DFT results

Compound	Symmetry	Case	Theory	Remark	CBM effective mass [m_0]	experimental value
beta-silicon nitride	P6$_3$/m, no. 176	uniaxial [0001] strain of +1.5%, laterally clamped	GFN1-xTB (tight binding)	-	1.32	Si3N4 (amorphous): electron mass = 0.5 m_e (film, approximate value)
Cd$_2$WMoO$_8$	P2, no. 3	[001] axis strained uniaxially by -1.2%	PBE+rVV10L	doubtful: the k-points may have missed a band edge, or a crossing of bands	1.54	-
ordered Ge$_{0.5}$Si$_{0.5}$O$_2$	I4$_1$md, no. 109	-	SCAN	-	0.33	-
Ge$_2$ZrTiO$_6$	P4mm, no. 99	-	LDA	-	0.44	-
Ba3HfTi2O9	Amm2	+2% uniaxial strain along [001], other dimensions held	PBE	-	0.94	-
CuBiBr$_4$	Cmmm, no. 65	-	PBE	-	0.35	-
ordered Ga$_{1.5}$Al$_{0.5}$O$_3$	Cm, no. 8	-	PBE	-	0.28	-
Cu$_6$TaNbSe$_8$	P$\bar{4}$2m, no. 111	-	PBEsol	doubtful	1.08	-
yttrium chromite (YCrO$_3$)	R3c, no. 161	-	PBE	doubtful	1.13	-
InGa$_2$N$_3$	Cm, no. 8	[010] axis strained uniaxially by -3%	PBEsol	-	0.09	-
Li2PbWO6	P4/m	-	PBE	doubtful: the gap is so narrow that the bands may be inverted	0.21	-
Na₂TiMoO₆	No. 146	+1.5% (0001) biaxial strain	LDA	-	0.86	-